Computed values

crystal & space group & case & functional & remark & result \\
\hline
ditantalum nitride & P-3m1 & substrate-free layer, 0.47 nm thick, parallel to the (01-11) plane, 6 atomic layers thick, terminated on each side by Ta 0.18 Å above the next N plane before relaxation, current in the [2-1-10] direction at 300 K & PBEsol + non-self-consistent spin-orbit coupling on rescaled r2SCAN geometries & not checked against measurements; very sensitive to the Fermi level & ballistic conductance per width 2.79 G₀/nm; ballistic conductance per cross-sectional area 0.463 ×10¹⁵ S/m²; ratio to the bulk's ballistic conductance per area 0.708; ratio to the bulk's conductivity (at the same constant relaxation time) 0.386 \\
purple plague & Fm-3m & substrate-free layer, 1.49 nm thick, parallel to the (110) plane, conduction along [1-10] at 300 K, 7 atomic planes thick & PBEsol + non-self-consistent spin-orbit coupling on rescaled r2SCAN geometries & not checked against measurements & ballistic conductance per width (Fermi level shifted by -0.2 eV) 11.7 G₀/nm; ballistic conductance per width (Fermi level shifted by -0.1 eV) 11.9 G₀/nm; ballistic conductance per width (Fermi level shifted by +0.1 eV) 11.6 G₀/nm; ballistic conductance per width (Fermi level shifted by +0.2 eV) 11.0 G₀/nm \\
cobalt & P6_3/mmc & substrate-free layer, 2.38 nm thick, parallel to the (0001) plane, conduction along [11-20] at 300 K, 12 atomic planes thick & GGA-PBEsol & not checked against measurements & ballistic conductance per width 34.8 G₀/nm; ballistic conductance per cross-sectional area 1.14 ×10¹⁵ S/m²; ratio to the bulk's ballistic conductance per area 1.02; ratio to the bulk's conductivity (at the same constant relaxation time) 1.04; share of the ballistic conductance in the majority spin channel 44 % \\
niobium phosphide & I4_1md & substrate-free layer, 0.67 nm thick, parallel to the (100) plane, thickness: 4 atomic layers, top-side adsorbate: ordered F at 2.6 atoms/nm², temperature: 300 K, transport direction: [001] & r²SCAN & not checked against measurements & ballistic conductance per width (Fermi level shifted by -0.2 eV) 1.25 G₀/nm; ballistic conductance per width (Fermi level shifted by -0.1 eV) 1.89 G₀/nm; ballistic conductance per width (Fermi level shifted by +0.1 eV) 1.98 G₀/nm; ballistic conductance per width (Fermi level shifted by +0.2 eV) 1.50 G₀/nm \\
zirconium trialuminide & I4/mmm & substrate-free layer, 0.42 nm thick, parallel to the (110) plane, D0₂₃ structure, 3 atomic layers, Al-terminated on both faces, 300 K, current along [1-10] & RPBE on rescaled r2SCAN geometries & not checked against measurements; partly reconstructed from the ideal cut & ballistic conductance per width (Fermi level shifted by -0.2 eV) 3.94 G₀/nm; ballistic conductance per width (Fermi level shifted by -0.1 eV) 3.57 G₀/nm; ballistic conductance per width (Fermi level shifted by +0.1 eV) 2.54 G₀/nm; ballistic conductance per width (Fermi level shifted by +0.2 eV) 2.71 G₀/nm \\
zirconium disilicide & Cmcm & substrate-free layer, 0.73 nm thick, parallel to the (001) plane, conduction along [1-10] at 300 K, 4 atomic planes thick & r²SCAN & not checked against measurements & ballistic conductance per width (Fermi level shifted by -0.2 eV) 4.51 G₀/nm; ballistic conductance per width (Fermi level shifted by -0.1 eV) 5.00 G₀/nm; ballistic conductance per width (Fermi level shifted by +0.1 eV) 4.37 G₀/nm; ballistic conductance per width (Fermi level shifted by +0.2 eV) 3.95 G₀/nm \\
Re & P63/mmc & free-standing 0.22 nm thick (0001) film, 1 atomic layer, 300 K, current along [1-100] & r²SCAN & not checked against measurements; the relaxation wasn't fully converged; magnetic here, unlike the bulk, perhaps spuriously & ballistic conductance per width (Fermi level shifted by -0.2 eV) 8.88 G₀/nm; ballistic conductance per width (Fermi level shifted by -0.1 eV) 8.98 G₀/nm; ballistic conductance per width (Fermi level shifted by +0.1 eV) 9.17 G₀/nm; ballistic conductance per width (Fermi level shifted by +0.2 eV) 9.24 G₀/nm \\
ScAl & Pm-3m & substrate-free layer, 0.24 nm thick, parallel to the (110) plane, 1 monolayer, 300 K, transport along [001] & RPBE on rescaled r2SCAN geometries & not checked against measurements; the relaxation wasn't fully converged & ballistic conductance per width (Fermi level shifted by -0.2 eV) 4.79 G₀/nm; ballistic conductance per width (Fermi level shifted by -0.1 eV) 4.51 G₀/nm; ballistic conductance per width (Fermi level shifted by +0.1 eV) 3.73 G₀/nm; ballistic conductance per width (Fermi level shifted by +0.2 eV) 3.48 G₀/nm \\
hafnium nitride & Fm-3m & substrate-free layer, 1.75 nm thick, parallel to the (110) plane, conduction along [001] at 300 K, 11 atomic planes thick & RPBE on rescaled r2SCAN geometries & not checked against measurements & ballistic conductance per width (Fermi level shifted by -0.2 eV) 17.4 G₀/nm; ballistic conductance per width (Fermi level shifted by -0.1 eV) 18.1 G₀/nm; ballistic conductance per width (Fermi level shifted by +0.1 eV) 19.4 G₀/nm; ballistic conductance per width (Fermi level shifted by +0.2 eV) 20.2 G₀/nm \\
molybdenum disilicide & I4/mmm & substrate-free layer, 1.19 nm thick, parallel to the (101) plane, atomic layers: 12, termination: Si on Mo (both surfaces), as-cut outer layer spacing: 0.99 Å, adsorbate: N (ordered, top surface), coverage: 7.4 atoms/nm², temperature: 300 K, current direction: [1-1-1] & PBEsol on rescaled r2SCAN geometries & not checked against measurements; partly reconstructed from the ideal cut & ballistic conductance per width 4.50 G₀/nm; ballistic conductance per cross-sectional area 0.295 ×10¹⁵ S/m²; ratio to the bulk's ballistic conductance per area 1.89; ratio to the bulk's conductivity (at the same constant relaxation time) 0.800; ratio to the clean film's ballistic conductance (along the same crystal direction) 0.711 \\
platinum & Fm-3m & substrate-free layer, 1.13 nm thick, parallel to the (111) plane, thickness: 5 atomic layers, top-side adsorbate: ordered H at 7.5 atoms/nm², temperature: 300 K, transport direction: [10-1] & PBEsol + non-self-consistent spin-orbit coupling & not checked against measurements & ballistic conductance per width 19.6 G₀/nm; ballistic conductance per cross-sectional area 1.34 ×10¹⁵ S/m²; ratio to the bulk's ballistic conductance per area 0.760; ratio to the bulk's conductivity (at the same constant relaxation time) 0.541; ratio to the clean film's ballistic conductance (along the same crystal direction) 0.855 \\
TaN & Fm-3m & free-standing 0.44 nm thick (100) film, 2 atomic layers, 300 K, current along [001] & PBEsol on rescaled r2SCAN geometries & not checked against measurements & ballistic conductance per width (Fermi level shifted by -0.2 eV) 8.16 G₀/nm; ballistic conductance per width (Fermi level shifted by -0.1 eV) 8.53 G₀/nm; ballistic conductance per width (Fermi level shifted by +0.1 eV) 9.21 G₀/nm; ballistic conductance per width (Fermi level shifted by +0.2 eV) 9.44 G₀/nm \\
Al3Ir & P6_3/mmc & substrate-free layer, 0.43 nm thick, parallel to the (11-20) plane, conduction along [1-100] at 300 K, 2 atomic planes thick & r²SCAN & not checked against measurements & ballistic conductance per width (Fermi level shifted by -0.2 eV) 2.69 G₀/nm; ballistic conductance per width (Fermi level shifted by -0.1 eV) 2.26 G₀/nm; ballistic conductance per width (Fermi level shifted by +0.1 eV) 3.85 G₀/nm; ballistic conductance per width (Fermi level shifted by +0.2 eV) 3.56 G₀/nm \\
tantalum arsenide & I4_1md & substrate-free layer, 1.17 nm thick, parallel to the (001) plane, asymmetric slab of 8 atomic layers, ordered N adlayer (8.4 atoms/nm²) on the Ta-terminated top surface, 300 K, transport along the higher-conductivity in-plane <100> direction & r²SCAN & not checked against measurements & ballistic conductance per width 5.49 G₀/nm; ballistic conductance per cross-sectional area 0.363 ×10¹⁵ S/m²; ratio to the bulk's ballistic conductance per area 8.89; ratio to the bulk's conductivity (at the same constant relaxation time) 6.58 \\
osmium & P6_3/mmc & substrate-free layer, 1.08 nm thick, parallel to the (0001) plane, thickness: 5 atomic layers, top-side adsorbate: ordered Cl at 7.7 atoms/nm², temperature: 300 K, transport direction: [1-100] & PBEsol on rescaled r2SCAN geometries & not checked against measurements; the adsorbed atoms are so close that they probably repel and overlap & ballistic conductance per width 17.0 G₀/nm; ballistic conductance per cross-sectional area 1.22 ×10¹⁵ S/m²; ratio to the bulk's ballistic conductance per area 1.08; ratio to the bulk's conductivity (at the same constant relaxation time) 0.749; ratio to the clean film's ballistic conductance (along the same crystal direction) 0.774 \\
trimolybdenum silicide & Pm-3n & substrate-free layer, 1.16 nm thick, parallel to the (100) plane, thickness: 9 atomic layers, termination: Mo/Si on each face, T = 300 K, J ∥ more conductive in-plane <100> axis & RPBE on rescaled r2SCAN geometries & not checked against measurements & ballistic conductance per width (Fermi level shifted by -0.2 eV) 12.2 G₀/nm; ballistic conductance per width (Fermi level shifted by -0.1 eV) 11.7 G₀/nm; ballistic conductance per width (Fermi level shifted by +0.1 eV) 13.0 G₀/nm; ballistic conductance per width (Fermi level shifted by +0.2 eV) 13.1 G₀/nm \\
titanium aluminide & P4/mmm & substrate-free layer, 1.85 nm thick, parallel to the (111) plane, 8 atomic layers thick, transport along [1-10] at 300 K, indices refer to the four-atom unit cell & r²SCAN & not checked against measurements; a lower magnetic state may have been missed; magnetic here, unlike the bulk, perhaps spuriously; functionals differ widely on its moments & ballistic conductance per width (Fermi level shifted by -0.2 eV) 12.1 G₀/nm; ballistic conductance per width (Fermi level shifted by -0.1 eV) 10.7 G₀/nm; ballistic conductance per width (Fermi level shifted by +0.1 eV) 9.73 G₀/nm; ballistic conductance per width (Fermi level shifted by +0.2 eV) 10.3 G₀/nm \\
tantalum phosphide & I4_1md & substrate-free layer, 1.14 nm thick, parallel to the (001) plane, asymmetric slab of 8 atomic layers, ordered Cl adlayer (9 atoms/nm²) on the Ta-terminated top surface, 300 K, transport along the higher-conductivity in-plane <100> direction & r²SCAN & not checked against measurements & ballistic conductance per width 6.73 G₀/nm; ballistic conductance per cross-sectional area 0.457 ×10¹⁵ S/m²; ratio to the bulk's ballistic conductance per area 8.95; ratio to the bulk's conductivity (at the same constant relaxation time) 7.53 \\
Al3Hf & I4/mmm & substrate-free layer, 3.05 nm thick, parallel to the (112) plane, D0₂₂ structure, 13 atomic layers, 300 K, current along [1-10] & r²SCAN & not checked against measurements & ballistic conductance per width (Fermi level shifted by -0.2 eV) 12.4 G₀/nm; ballistic conductance per width (Fermi level shifted by -0.1 eV) 11.7 G₀/nm; ballistic conductance per width (Fermi level shifted by +0.1 eV) 11.9 G₀/nm; ballistic conductance per width (Fermi level shifted by +0.2 eV) 10.6 G₀/nm \\
titanium & P6_3/mmc & substrate-free layer, 3.94 nm thick, parallel to the (0001) plane, conduction along [1-100] at 300 K, 17 atomic planes thick & RPBE on rescaled r2SCAN geometries & not checked against measurements; functionals differ widely on its moments & ballistic conductance per width (Fermi level shifted by -0.2 eV) 28.4 G₀/nm; ballistic conductance per width (Fermi level shifted by -0.1 eV) 28.0 G₀/nm; ballistic conductance per width (Fermi level shifted by +0.1 eV) 37.8 G₀/nm; ballistic conductance per width (Fermi level shifted by +0.2 eV) 50.3 G₀/nm \\
NiSi & Pnma & free-standing 1.28 nm thick (100) film, 20 atomic layers, both faces Si-terminated and cut 0.87 Å above the next Ni layer, with 5.4 H atoms/nm² adsorbed in an ordered layer on the top face, 300 K, current along [010] & RPBE on rescaled r2SCAN geometries & not checked against measurements & ballistic conductance per width (Fermi level shifted by -0.2 eV) 8.61 G₀/nm; ballistic conductance per width (Fermi level shifted by -0.1 eV) 7.83 G₀/nm; ballistic conductance per width (Fermi level shifted by +0.1 eV) 8.38 G₀/nm; ballistic conductance per width (Fermi level shifted by +0.2 eV) 8.38 G₀/nm \\
Ru2Al3 & I4/mmm & substrate-free layer, 0.44 nm thick, parallel to the (110) plane, conduction along [1-1-1] at 300 K, 2 atomic planes thick & RPBE on rescaled r2SCAN geometries & not checked against measurements; functionals differ widely on its moments & ballistic conductance per width (Fermi level shifted by -0.2 eV) 4.91 G₀/nm; ballistic conductance per width (Fermi level shifted by -0.1 eV) 4.26 G₀/nm; ballistic conductance per width (Fermi level shifted by +0.1 eV) 3.18 G₀/nm; ballistic conductance per width (Fermi level shifted by +0.2 eV) 3.23 G₀/nm \\
OsAl & Pm-3m & substrate-free layer, 0.78 nm thick, parallel to the (111) plane, 9 atomic layers thick, Al-terminated top and bottom, current in the [10-1] direction at 300 K & r²SCAN & not checked against measurements & ballistic conductance per width 7.72 G₀/nm; ballistic conductance per cross-sectional area 0.768 ×10¹⁵ S/m²; ratio to the bulk's ballistic conductance per area 0.565; ratio to the bulk's conductivity (at the same constant relaxation time) 0.266 \\
Cu2Al3 & P-3m1 & substrate-free layer, 1 nm thick, parallel to the (0001) plane, 10 atomic layers thick, terminated on each side by Al 0.95 Å above the next Cu plane before relaxation, current in the [1-100] direction at 300 K & RPBE on rescaled r2SCAN geometries & not checked against measurements & ballistic conductance per width (Fermi level shifted by -0.2 eV) 9.19 G₀/nm; ballistic conductance per width (Fermi level shifted by -0.1 eV) 9.35 G₀/nm; ballistic conductance per width (Fermi level shifted by +0.1 eV) 9.54 G₀/nm; ballistic conductance per width (Fermi level shifted by +0.2 eV) 8.25 G₀/nm \\